Calculated properties

crystal & case & functional & shortest Se-H distance [Å] & Se-N distance [Å] \\
\hline
gaseous SeH(NH2)⁻ & doublet, in loosely held pieces, anion of: amidohydridoselenium & ωB97X-D3(BJ) & 1.469 & 3.620 \\